Simulation summary

Si (001) (2×1 phase, H-capped elsewhere), band of the Si-H stretch of SiH bonded to Cl and two Si (one mode per cell) at the reacting site before the step Cl* + H* → HCl(g) (with both atoms from the first of two neighbouring top atoms that aren't dimerised (SiH-Cl and GeH-H); each site atom also has an outer H), 2.4 nm² cell; rev-vdW-DF2 (remark: not checked against measurements); absolute IR intensity A per cell (E-field perpendicular to the surface): 0.0 km/mol